HSE06 (partly with r2SCAN force constants) + T-matrix and Boltzmann transport predicts that Cu on Si's site in 4H-SiC (P63mc) (4H polytype, hexagonal (h) Si site, charge -2, 1 unpaired electron, no free-carrier scattering, averaged over directions) (remark: the same calculation in r2SCAN missed its lab check on dopants that give free carriers; the defect's scattering is probably a little low; leaves out scattering by the defect's spin or reorientation; rough, as its electronic state depends on the k-points) has a lattice thermal conductivity at 300 K (1e17 defects/cm³) of 467 W/(m K), a lattice thermal conductivity at 300 K (1e18 defects/cm³) of 435 W/(m K), a lattice thermal conductivity at 300 K (1e19 defects/cm³) of 322 W/(m K) and a lattice thermal conductivity at 300 K (1e20 defects/cm³) of 161 W/(m K).